Calculated properties

Task: estimate the DFT (PBEsol) result for a neutral F interstitial defect (F$_{i}$) in gamma-CuI (F-43m) (supercell size: 32 atoms, chemical potential limit: Cu-rich).
Answer: E$_{form}$ -1.70 eV

Q: What does DFT (PBEsol) give for a rhombohedral Y$_{2}$TeO$_{6}$(10-11) slab (R-3) (9.8 Å thin film)?
A: The electron affinity χ is 3.13 eV.

Task: estimate the DFT (PBEsol) result for a neutral Mo vacancy in WMoN2 (P63/mmc) (32-atom cell) (remark: doubtful: the average over energy may be far from the value at the Fermi level itself, and can even change the other way).
Answer: average DOS within approximately ±0.4 eV of the Fermi level 0.364 states/eV per atom

Task: estimate the MACE-MPA-0 (machine-learned potential) result for Bi substituting for Ti in TiSi2O6 (C222) (1 in 4).
Answer: energy of substitution 7.35 eV